DFT results

According to GGA-PBEsol, W substituting for Ti in HfTiCu2Ge4 in P4mm (1 in 4) has a substitutional energy of 1.63 eV.
According to HSE, Ga_Si (site 2 of 4) in C5 Si4 W1 in P3m1 (on 1 of 16 sublattice sites) (remark: doubtful: it includes the strain energy of another functional's geometry) has a substitutional energy of 2.10 eV.
According to r2SCAN+rVV10, Cu_Pt in Pt1 Zn3 in Pm-3m (on 1 of 8 sublattice sites) (remark: doubtful) has a substitutional energy of 1.44 eV.
According to GGA-PBEsol, As substituting for In in TiAl3-type Pd3In in I4/mmm (1 in 8) has a substitutional energy of 0.83 eV.